LaAgGaIn (F4̄3m) was studied in PBEsol+D3(BJ) (remark: doubtful: it includes the strain energy of another functional's geometry), where its ΔEf equals -0.41 eV/atom.

Within PET-OMat-S (machine-learned potential), Au₂B (P6₃/mmc) is found to have a ΔEf of 0.47 eV/atom.

Within MS1, LuInB2O6 (R-3) is found to have a ΔEf of -2.66 eV/atom.

Within LDA, Ir₄Pt₂NiRhAl₄ (I4mm) is found to have a ΔEf of -0.56 eV/atom.